Within HSE06, beta-NaFeO2-type magnesium silicon nitride (carriers: electrons) is found to have an electron mass in HSE06, in the lightest direction of 0.36 mₑ, an electron mass in HSE06, in the heaviest direction of 0.38 mₑ, an assured density-of-states mass of the electrons in HSE06 of 0.36 mₑ, a complexity factor of the electrons in HSE06 of 1, an assured complexity factor of the electrons in HSE06 of 1 and a least vertical distance from the electrons' band to the next, near its edge, in HSE06 of 1.07 eV.